r²SCAN ΔSCF predicts that an O atom (neighbours Zn at 1.92 Å (which has 3 O), Zn at 1.99 Å (3 O), Zn at 2.01 Å (4 O), Zn at 2.09 Å (4 O); 2.86 Å from the defect) at an O vacancy holding one H (charge -1; as H on metal; the missing O was bonded to 1 Ga and 2 Zn; nearest metals Ga at 1.8 Å, Zn at 1.9 Å, Zn at 2.5 Å, Ga at 2.9 Å and Zn at 3.4 Å) in amorphous In-Ga-Zn-O (In:Ga:Zn = 1:3:6) (remark: not checked against measurements; a learned potential made the glass; it may ionize in a larger cell; metals trap two of the electrons, and in HSE06 such forms are almost never as stable as charge +1; without the cell's charged background, about 0.2 eV higher per unit of positive charge) has a core-electron binding energy shift ΔCEBE of O 1s from the O mean in the defect-free film of 0.01 eV.
LAK ΔSCF on r²SCAN geometries gives an O atom (neighbours Zn at 1.89 Å (which has 4 O), Ga at 1.90 Å (5 O), Ga at 1.99 Å (3 O); 3.13 Å from the defect) at an O vacancy holding one H (charge -1; as H on metal; the missing O was bonded to 2 Ga and 1 Zn; nearest metals Ga at 1.5 Å, Ga at 1.6 Å, Zn at 2.0 Å, Ga at 3.5 Å and Zn at 3.5 Å) in amorphous In-Ga-Zn oxide (In:Ga:Zn = 1:3:2) (remark: not checked against measurements; a learned potential made the glass; metals trap two of the electrons, and in HSE06 such forms are almost never as stable as charge +1; without the cell's charged background, about 0.2 eV higher per unit of positive charge) a core-electron binding energy shift ΔCEBE of O 1s from the O mean in the defect-free film of -0.78 eV.
r²SCAN ΔSCF predicts that an O atom (neighbours Ga at 1.87 Å (which has 4 O), Zn at 1.96 Å (4 O), In at 2.12 Å (5 O), Zn at 2.20 Å (5 O); 2.83 Å from the defect) at an O vacancy holding one H (charge +1; as H on metal; the missing O was bonded to 2 In and 1 Ga; nearest metals In at 2.1 Å, In at 2.3 Å, Ga at 2.7 Å, Zn at 3.0 Å and Ga at 3.2 Å) in amorphous In-Ga-Zn-O (In:Ga:Zn = 2:1:3) (remark: not checked against measurements; a learned potential made the glass; includes a lasting rearrangement of the glass; without the cell's charged background, about 0.2 eV higher per unit of positive charge) has a core-electron binding energy shift ΔCEBE of O 1s from the O mean in the defect-free film of 0.15 eV.
LAK ΔSCF on r²SCAN geometries gives an O atom (neighbours Ga at 1.85 Å (which has 4 O), Zn at 1.91 Å (4 O), Zn at 2.04 Å (4 O), Zn at 2.09 Å (4 O)) in a-GaZnO (Ga:Zn = 1:5) (defect-free quenched configuration #5) (remark: not checked against measurements; a learned potential made the glass) a core-electron binding energy shift ΔCEBE of O 1s from the O mean in the defect-free film of 0.41 eV.
r²SCAN ΔSCF predicts that an O atom (neighbours In at 2.09 Å (which has 6 O), In at 2.18 Å (5 O), In at 2.23 Å (6 O); 3.17 Å from the defect) at an O vacancy holding one H (charge -1; as H on metal; the missing O was bonded to 2 In and 1 Ga; nearest metals Ga at 1.9 Å, In at 2.3 Å, In at 2.5 Å, In at 3.6 Å and Ga at 3.7 Å) in a-InGaO (In:Ga = 1:1) (remark: not checked against measurements; a learned potential made the glass; it may ionize in a larger cell; metals trap two of the electrons, and in HSE06 such forms are almost never as stable as charge +1; without the cell's charged background, about 0.2 eV higher per unit of positive charge) has a core-electron binding energy shift ΔCEBE of O 1s from the O mean in the defect-free film of -1.33 eV.
HSE06 ΔSCF predicts that an O atom (bonded to 1 H at 0.98 Å and 2 Hf at 2.11 to 2.18 Å; bonded to the added H; 5.2 Å into the amorphous HfO2 from the interface) at interstitial H (charge +1; 5.7 Å into the amorphous HfO2 from the interface) in a stack of amorphous HfO2 on an amorphous InGa3Zn2O8 substrate (remark: atoms' shifts narrowly missed their lab check; one small model of the interface; includes a wider rearrangement of the stack) has a core-level shift (CLS) of O 1s from its mean binding energy inside the pristine (defect-free) amorphous HfO2 of 1.59 eV.
LAK ΔSCF on r²SCAN geometries predicts that an O atom (neighbours Ga at 1.87 Å (which has 4 O), In at 2.04 Å (5 O), In at 2.04 Å (4 O); 2.4 Å from the defect) at an O vacancy holding one H (charge +1; as H on metal; the missing O was bonded to 4 In; nearest metals In at 2.1 Å, In at 2.3 Å, In at 2.3 Å, In at 2.5 Å and In at 3.1 Å) in amorphous In-Ga-Zn-O (In:Ga:Zn = 3:1:1) (remark: not checked against measurements; a learned potential made the glass; without the cell's charged background, about 0.2 eV higher per unit of positive charge) has a core-electron binding energy shift ΔCEBE of O 1s from the O mean in the defect-free film of 0.38 eV.
PBEsol ΔSCF on HSE06 geometries predicts that an O atom (bonded to 1 Al at 1.81 Å, 1 Ga at 1.92 Å and 2 Zn at 1.96 to 2.26 Å; 2.8 Å from the defect's centre; 0.3 Å into the amorphous Al2O3 from the interface) at an O vacancy with added N (charge -1; 0.9 Å into the amorphous InGaZn4O7 from the interface) in a stack of amorphous Al2O3 on an amorphous InGaZn4O7 substrate (remark: atoms' shifts narrowly missed their lab check; one small model of the interface) has an O 1s chemical shift relative to the same atom in the absence of the defect of -0.87 eV, a contribution of initial-state effects to the oxygen 1s XPS shift compared with the same atom without the defect of -0.92 eV and an O 1s ΔBE, final-state part (with defect minus without, same atom) of 0.05 eV.
HSE06 ΔSCF gives an O atom (bonded to 2 Si at 1.64 Å with an angle of 122°; 6.2 Å from the defect's centre; 3.8 Å into the amorphous SiO2 from the interface) at interstitial H (charge +1; 0.1 Å into the amorphous SiO2 from the interface) in a stack of nitrided SiO2/4H-SiC(11-20) (remark: atoms' shifts narrowly missed their lab check; one small model of the interface) an O 1s chemical shift relative to the same atom in the absence of the defect of 0.35 eV.
HSE06 ΔSCF predicts that an O atom (bonded to 2 Hf at 1.95 to 2.06 Å with an angle of 107°; 2.0 Å from the defect's centre; 3.1 Å into the amorphous HfO2 from the SiO2/HfO2 interface nearest the channel's upper face) at an O vacancy (charge +2; 4.5 Å into the amorphous HfO2 from the SiO2/HfO2 interface nearest the channel's upper face) in a stack of HfO2/SiO2 on a (001)-oriented silicon substrate (remark: atoms' shifts narrowly missed their lab check; one small model of the interface; includes a wider rearrangement of the stack; a final state kept from drawing electrons into an empty level; includes this model's interface dipole) has a ΔEB(O 1s) relative to the average inside the defect-free amorphous SiO2 on the upper channel surface of -2.08 eV.
PBEsol ΔSCF on r²SCAN geometries gives the B-P pair (B_Si–P_Si) in hafnon (hafnium(IV) silicate) (charge 0, atom: O with 1 P at 1.54 Å and 2 Hf at 2.22 to 2.32 Å, 1.5 Å from the defect) (remark: such values missed their lab check) an O 1s core-level binding energy shift from the defect-free crystal of 1.12 eV.
PBEsol ΔSCF on r²SCAN geometries gives the Ti-vacancy pair (Ti_Ga–v_Ga) in β-gallium sesquioxide (space group C2/m, no. 12) (charge -2, on the Ga site with 4 O at 1.84 to 1.87 Å, atom: O with 2 Ga at 1.83 to 1.93 Å and 1 Ti at 1.99 Å, 1.8 Å from the defect) (remark: such values missed their lab check) an oxygen 1s core-electron binding energy minus its value at the same site in the defect-free lattice of -1.23 eV and an O 1s binding energy minus its site-averaged value in the defect-free lattice of -1.12 eV.